DFT results

We ran DFT (r2SCAN) on CsCuTe (space group No. 194) and found that its ε_elec from r2SCAN is 6.44. We ran DD-r2SCANH with spin-orbit coupling on CaZnAsH (space group P3m1) and found that its DD-r2SCANH minimum direct gap minus fundamental gap is 0.44 eV. We ran r2SCAN+U on La2CuFeO6 (space group R-3) and found that its net magnetic moment μ is 0.30 μB/atom. When LiMg4Sb2As (space group No. 166) is calculated with DFT (r2SCAN), the net magnetic moment μ is 0.00 μB/atom. We ran r2SCAN+rVV10 on PdGa2Se4 (space group No. 87) and found that its ΔEf is -0.59 eV per atom. When CaPa2N4 (space group No. 227) is calculated with DFT (r2SCAN), the electronic part of the relative permittivity (εel) is 6.33, the lowest Γ-point optical vibrational wavenumber is 73 cm⁻¹ and the highest Γ-point phonon frequency including LO–TO splitting is 610 cm⁻¹. When rock-salt CaO is calculated with r2SCAN+rVV10, the net magnetic moment μ is 0.00 μB/atom. When LiCo3O5 (space group Cm) is calculated with r2SCAN+U, the electronic part of the relative permittivity (εel) is 6.86, the wavenumber of the softest optical phonon is 168 cm⁻¹, the highest Γ-point phonon frequency including LO–TO splitting is 740 cm⁻¹ and the ν(Li) for oscillation in unison with its own images is 415 cm⁻¹.